Calculated properties

We ran DFT (r2SCAN) on the H-decorated V_O near the interface between the (001) face of monoclinic HfO2 and amorphous SiO2 (0.8 Å from interface 2 in m-HfO2) (remark: one site in one model; a metastable level in HSE06; the passivant doesn't stay bonded at the defect; includes a wider rearrangement of the stack; the same calculation in HSE06 missed its lab check) and found that its trap energy above the monoclinic HfO2 valence band, +2/+1 transition is 1.35 eV.